First-principles data

formula; space group; case; theory; remark; lowest optical phonon at the zone centre (negative if imaginary) [cm⁻¹]
LiAlC4N4; P-43m, no. 215; -; PET-OMAD-S+D3(BJ) (machine-learned potential); -; 71.14
lead aluminum niobium oxide (Pb2AlNbO6); Fm-3m, no. 225; -; GGA-PBEsol; doubtful: two programs disagree under PBEsol; 17.83
strontium silver sulfide (SrAg2S2); P-3m1, no. 164; -; GGA-PBEsol; -; 63.83
KMgBi intermetallic; P4/nmm, no. 129; -; GGA-PBEsol; -; 54.41
HgAl4As4S; R3m, no. 160; -; PET-OMAD-S (machine-learned potential); -; 24.79
Mn5CoNi intermetallic; R3m, no. 160; -; MEAM (force field); -; 46.10
CdScPdNi intermetallic; F-43m, no. 216; -; r²SCAN; -; 113.0
Ni2AuIn2; P3m1; -; GGA-PBEsol; -; 87.41
Ti4PbN2; Cmcm; -; PET-OMAD-S (machine-learned potential); -; 76.72
half-Heusler MgCuSb; -; +3% biaxial strain in the (001) plane, other dimensions held; GGA-PBEsol; -; 143.2
AuNiCo6In4 intermetallic; P3m1, no. 156; -; MACE-MPA-0 (machine-learned potential); -; 35.31
YAu4Li2 intermetallic; I4/mmm, no. 139; -; PET-OMAD-S (machine-learned potential); -; 46.21
Mo7Ni intermetallic; Im-3m, no. 229; -; GGA-PBEsol; -; -65.47
C2H4Sb4; Cc, no. 9; -; rVV10; -; 20.90
LiIn2Te3I; Cm; -; PET-OMAD-S (machine-learned potential); -; 20.02
NaMgSb; P4/nmm; -; GGA-PBEsol; -; 73.91